Calculations on Zn_Mo in scheelite-type strontium molybdate(VI) (space group I41/a) (substitution level 1/8) with SOGGA yield a M_tot per cell of 4 μ_B and a maximum site-projected spin moment of 0.690 μ_B.

With DFT (LDA), we obtain for Co_Cu in chalcopyrite CuBS2 (substitution level 1/8) a M_tot per cell of 1.999 μ_B and a maximum site-projected spin moment of 1.517 μ_B.

Calculations on Bi_Te in ordered WSe1.5Te0.5 (space group Pmm2) (substitution level 1/4) with mBJ yield a M_tot per cell of 0.924 μ_B and a maximum site-projected spin moment of 0.212 μ_B.

With DFT-PBEsol, we obtain for Ga substituting for Nb in fergusonite YNbO4 (space group C2/c) (1 in 4) a M_tot per cell of 2 μ_B and a maximum site-projected spin moment of 0.438 μ_B.